Computed values

We ran HSE06 on H2 Li1 Na1 S2 (C2, No. 5) and found that its calculated widest gap near the Fermi level is 4.485 eV and its calculated gap between filled and empty levels is 4.485 eV.